compound	system	functional	remark	minimum eigenvalue of the total (electronic + ionic) dielectric tensor	principal static dielectric constant ε_2 (ε_1 ≤ ε_2 ≤ ε_3)	static dielectric constant κ along the highest-permittivity principal axis
rutile TiO2 with 1 Mg for Ti and 2 Sb for Ti in 16 formula units	lowest arrangement found, stress-free, space group P1, the ideal rutile cell's axes a ≤ b, single domain at 0 K and fixed strain	PBEsol	the same calculation in r2SCAN+rVV10 missed its lab check; the rutile cell can't hold a distortion that may lower it; a very soft mode makes the permittivity uncertain along one axis; functionals disagree on whether it's polar; the cell is polar, so this may be a frozen ferroelectric's response; undoped rutile TiO2 comes out much too soft	102	111	610
perovskite BaTiO₃ supercell of 8 formula units with 1 Ti replaced by Y and 1 H added interstitially	lowest-energy config. found, stress = 0, SG P1, pseudocubic a ≤ b ≤ c, single domain, 0 K, const. strain	r²SCAN+rVV10 with PBEsol's Born charges and ε∞	this method missed its lab check; the cell is polar, so this may be a frozen ferroelectric's response	22.0	32.4	44.9
superlattice of alternating (110) layers of perovskite CaTiO₃ and CaZrO₃	cation planes alternating 1 then 1, stress-free, P21/c, a ≤ b in pseudocubic axes, single domain at 0 K, constant-strain (clamped)	LDA	the same calculation in r2SCAN+rVV10 missed its lab check; r2SCAN+rVV10 overestimates undoped CaTiO3's permittivity	26.6	34.7	37.0
rutile-structured TiO₂ with 1 erbium substituted for titanium and 1 interstitially incorporated hydrogen per 16 formula units	lowest-energy configuration found, relaxed to zero stress, space group P1, ideal rutile axes with a ≤ b, single domain at 0 K and constant strain	LDA	the same calculation in r2SCAN+rVV10 missed its lab check; the rutile cell can't hold a distortion that may lower it; the cell is polar, so this may be a frozen ferroelectric's response; undoped rutile TiO2 comes out much too soft	137	170	262